Computed values

We ran PBE+D3(BJ) on a 2D sheet of β-gallium(II) selenide (2 layers) and found that its mean nearest-neighbour distance is 2.461 Å, its thickness d from the bottommost to the topmost atom is 12.79 Å and its average interlayer distance d is 7.978 Å.
We ran PBEsol on the (110) surface of SiCO4 in C2221 (4.4 Å film) and found that its mean nearest-neighbour distance is 1.435 Å, its geometric slab thickness excluding atomic radii is 2.265 Å and its shortest interatomic distance is 1.370 Å.